Simulation summary

A surface N atom (bonded to H and Si, and to Si of the adsorbate; donating an H bond to N; level with the adsorbate-free surface's top heavy atom) beside the adsorbed product of the step N-SiCl3* + NH3 → N-SiCl2(NH2)* + HCl (earlier: SiCl4 binds at N-H and loses Cl as HCl) on (0001) surface of β-Si3N4 with NH2 and NH coverages of 6.0 and 6.0 nm⁻² (0.67 nm⁻² coverage) was studied in HSE06 ΔSCF on r²SCAN+rVV10 geometries (remark: its lab check passed, but had no case like this; the product may have lower forms), where its nitrogen 1s ionisation energy referred to the adsorbate-free surface's vacuum level after calibration against a single measured line equals 401.50 eV and its N 1s relative binding energy (substrate line set to zero) equals 1.06 eV.